According to MACE-MPA-0 (machine-learned potential), CsLuCdBr$_6$ in P312 has a volume of 42.5 Å³/atom.
At the DFT (PBEsol) level, CdHfF6 in Fm-3m shows a volume of 18.7 Å³/atom.
At the r2SCAN meta-GGA level, Ca$_2$AsN$_3$ in Cmc2$_1$ shows a volume of 15.1 Å³/atom.
According to HSE06 hybrid DFT, CsRbLi2Zn2S4 in C2 has a volume of 23.2 Å³/atom.
At the r2SCAN+rVV10 level, BaNi$_2$Si in Pmmn shows a volume of 19.5 Å³/atom.
At the DFT (PBEsol) level, HgZn2SeTe2 in Imm2 shows a volume of 28.1 Å³/atom.
At the r2SCAN meta-GGA level, SrMg$_2$Cu$_2$ in Fmmm shows a volume of 22.1 Å³/atom.
According to HISS, PdSe$_2$F in C222$_1$ has a volume of 18.9 Å³/atom.